With GGA-PBEsol, we obtain for Ca2WInO6 (calcium tungsten indium oxide) (Fm-3m) a lowest zone-center optical phonon frequency (negative if imaginary) of -220.4 1/cm. Calculations on YAgCuGa intermetallic (F-43m) with PET-OMat-S (machine-learned potential) yield a lowest zone-center optical phonon frequency (negative if imaginary) of 90.92 1/cm.